We ran DFT (r2SCAN) on an O atom (bonded to 3 In and 1 Zn; 2.22 Å from the defect) at an O vacancy (charge +2; the missing O was bonded to 3 In; nearest metals In at 2.3 Å, In at 2.5 Å, In at 3.0 Å, In at 3.2 Å and In at 3.5 Å) in amorphous mixed oxide of indium, gallium and zinc in the atomic proportions 10:1:1 (remark: such values missed their lab check; a learned potential made the glass) and found that its nuclear quadrupole coupling constant C_Q of ¹⁷O is 2.75 MHz and its quadrupolar asymmetry is 0.81.
When In on Si's site in 4H-SiC in P63mc (4H polytype, charge 0, spin 1/2, on the hexagonal site of Si, about C1 symmetry, nucleus: Si with 4 C at 1.85 to 1.89 Å, 1.85 Å from the atom with the most spin) is calculated with r2SCAN on HSE06 geometries, the atomic spin population (Voronoi partitioning) is 0.000 electrons.
We ran TASK on r2SCAN geometries on heavily oxygen-doped InP (F-43m, 1.2×10²¹ dopant atoms/cm³ on 6.25% of the phosphorus sites) (periodic array of neutral dopants, at the undoped r2SCAN+rVV10 lattice, no spin-orbit coupling) (remark: not checked against measurements; its carriers are neither clearly free nor bound; the conduction band edge is ill-defined) and found that its doping-induced energy shift of the bottom level of the split CB edge manifold is -1.186 eV, its lowest-sublevel spectral weight of the split conduction band minimum (CBM) is 55 %, its dopant-induced shift of the second-lowest CBM sublevel is 0.843 eV and its spectral weight of the second-lowest CBM-derived level is 37 %.
When one Mo atom on free-standing monolayer 1H-WSe2 with two neighbouring empty Se columns (where it lands) is calculated with r2SCAN+rVV10, the Bader charge of Mo is 0.30 e, the Mo magnetic moment (Hirshfeld) is 0.00 Bohr magnetons, the net spin magnetization is 0 Bohr magnetons, the shortest Mo-W distance is 2.46 angstrom and the shortest Mo-Se distance is 2.71 angstrom.
We ran HSE06 on r2SCAN+rVV10 geometries on polar orthorhombic Hf0.5Zr0.5O2 (space group 29) with cation-site Sr at 6.25% and compensating O vacancies on 3.12% of the O sublattice ((001) film at -2% biaxial strain, one quasi-random Hf15Zr15Sr2O62 cell) (remark: not checked against measurements) and found that its calculated band-gap energy (counting any defect levels) is 5.23 eV.
When an isolated pair of neutral Zr and Ru atoms (lowest electronic state found, spin-unrestricted) is calculated with scalar-relativistic MP2 (remark: unlike r2SCAN's), the twice the total spin projection (2S_z) at 0.5 Å is 0.00 and the twice the total spin projection (2S_z) at 0.7 Å is 0.00.
We ran transition-state theory on optB88-vdW//r2SCAN+rVV10 on the reaction Ta(NMe2)5 → Ta(NMe2)4* + NMe2* (Ta(NMe2)5 = pentakis(dimethylamido)tantalum) at a full inhibitor layer of (dimethylamino)trimethylsilane (bound by SiMe3(NMe2) → SiC5H14N* + ½ H2; 1.9 per nm²) on clean ruthenium (0001) surface (1.57 nm² cell, gas at 10 Pa) (remark: not checked against measurements; the inhibitors move aside, over an unknown barrier; with estimated vibrations) and found that its log10 of the rate constant from the adsorbed state in s⁻¹ at 250 °C is -13.1.
When a complex of a vacancy on the O sublattice and a vacancy on the Ga sublattice in monoclinic gallia (charge 0, spin 1/2, on the Ga site with 4 O at a mean 1.84 Å and the O site with 3 Ga at a mean 1.91 Å, about Cs symmetry, nucleus: Ga with 6 O at 1.96 to 2.03 Å, part of the defect, 3.67 Å from the atom with the most spin) is calculated with hybrid DFT (HSE06), the nuclear quadrupole coupling constant (NQCC) of gallium-69 is 18.7 MHz, the η_EFG is 0.47 and the atomic spin population (Voronoi partitioning) is 0.000 electrons.
When a Zn atom (bonded to 3 O and 1 H; to 4 O without the defect; 1.70 Å from the defect) at interstitial H (charge -1; as H on metal; nearest metals Zn at 1.7 Å, Zn at 1.7 Å, Ga at 2.6 Å, Zn at 2.7 Å and Ga at 3.0 Å) in amorphous mixed oxide of indium, gallium and zinc in the atomic proportions 1:3:6 is calculated with LAK on r2SCAN geometries (remark: such values missed their lab check; a learned potential made the glass; usually not the lowest form at this charge; the sign means little, as η is near 1), the ⁶⁷Zn NQCC (C_Q) is -18.8 MHz.
When a neutral Ca atom interacting with a neutral Rb atom in vacuum (lowest electronic state found, the interaction energy over the bare nuclei's repulsion) is calculated with scalar-relativistic r2SCAN (remark: not checked against measurements), the screening function at r = 2 Å is 0.00110, the screening function at r = 2.2 Å is 0.000719, the screening function at r = 2.4 Å is 0.000494, the screening function at r = 2.6 Å is 0.000352, the screening function at r = 2.8 Å is 0.000252 and the screening function at r = 3 Å is 0.000177.
We ran ωB97M-V/SMD//B3LYP-D4 on Si-Ge bond oxidation in an aqueous medium with H2O2 as the oxidizing agent (SiGe represented by a Si(GeH3)2F-GeH3 cluster) (3 further explicit waters, etchant at 1 mol/L, multistep oxidation) (remark: this method missed its lab check) and found that its electronic energy ΔE of the prereaction complex referenced to the free reactants is -29.5 kJ mol⁻¹, its electronic energy change from the isolated reactants to the first TS (silicon–oxygen bond formation and hydrogen transfer) is -5.8 kJ mol⁻¹, its adduct-intermediate electronic energy measured from the reactants at infinite separation is -7.7 kJ mol⁻¹, its electronic energy of the second transition state relative to the separated reactants (Ge-O forms, Si-Ge breaks and O-O breaks) is 38.0 kJ/mol and its ΔEel(separated reactants → product complex) is -485.0 kJ mol⁻¹.
When the gas-phase dissociative electron attachment e⁻ + AsClBr → AsBr + Cl⁻ is calculated with CCSD(T)//ωB97X-D3(BJ) (remark: not checked against measurements), the 0 K thermochemical limit for the reaction is -0.49 eV.
We ran CCSD(T)//ωB97X-D3(BJ) on gaseous GeCl2(NCMe) (name: (acetonitrile)dichlorogermanium) (remark: not checked against measurements) and found that its vertical ionisation energy (VIE) is 9.33 eV, its IP_ad is 8.44 eV, its EA_ad (anion is a loosely bound fragment complex) is 1.51 eV and its negative-ion vertical detachment energy (ion made up of loosely held fragments) is 2.16 eV.
When ZrP2 in Pnma (r2SCAN structure, axes b < a < c) is calculated with r2SCAN + spin-orbit coupling + Boltzmann transport with a constant mean free path (remark: the same calculation in r2SCAN missed its lab check; the mean Hall coefficient's sign depends on the scattering that is assumed; so anisotropic that a polycrystal's value can lie far from the mean), the ordinary Hall coefficient for B ∥ a and ωcτ ≪ 1 at 295 K (RH < 0 for electrons) is 21.7 ×10⁻¹⁰ m³/C, the ordinary RH at 295 K (H ∥ b, low-field limit, negative if electron-like) is -42.9 ×10⁻¹⁰ m³/C, the ordinary Hall resistivity per unit field ρH/B at 295 K for weak B along c (negative for electron-like conduction) is -1.25 ×10⁻¹⁰ m³/C and the orientationally averaged weak-field ordinary Hall coefficient at 295 K is -7.48 ×10⁻¹⁰ m³/C.
When an O atom (bonded to 2 In and 1 Zn; to 2 In and 2 Zn without the defect; 3.50 Å from the defect) at an O vacancy (charge 0; the missing O was bonded to 2 In and 2 Zn; nearest metals Zn at 1.6 Å, In at 1.9 Å, In at 2.2 Å, Zn at 2.4 Å and In at 3.5 Å) in amorphous mixed oxide of indium, gallium and zinc in the atomic proportions 2:1:1 is calculated with LAK on r2SCAN geometries (remark: such values missed their lab check; a learned potential made the glass), the nuclear quadrupole coupling constant C_Q of ¹⁷O is -5.05 MHz.
When the reaction O-Zr(C5H5)(NMe2)2* + O3 → O-Zr(NMe2)2(C5H5O3)* (oxidant's insertion; following O-H* + ZrCp(NMe2)3 → O-Zr(C5H5)(NMe2)2* + HNMe2; the grafted Zr is bonded to two O of the surface) on hydroxylated monoclinic ZrO2(-111) with 4.5 bridging OH/nm² (1.33 nm² cell) is calculated with transition-state theory on r2SCAN+rVV10 (remark: not checked against measurements; a higher saddle may lie on the way; an electron probably moves on adsorption; one determinant describes ozone poorly; the surface has already gained unpaired spins), the lg(k/s⁻¹), adsorbed state → TS, at 100 °C is -6.8, the lg(k/s⁻¹), adsorbed state → TS, at 200 °C is -2.5, the lg(k/s⁻¹), adsorbed state → TS, at 300 °C is 0.3 and the lg(k/s⁻¹), adsorbed state → TS, at 400 °C is 2.3.